Simulation summary

Compound & Space group & Method & Result \\
\hline
Cu3Te2 & No. 155 & LDA (VWN) & DOS near E_F (about ±0.2 eV) 0.650 states/eV per atom \\
WNb4C2N3 & No. 187 & mBEEF & ΔE_f -0.80 eV/atom \\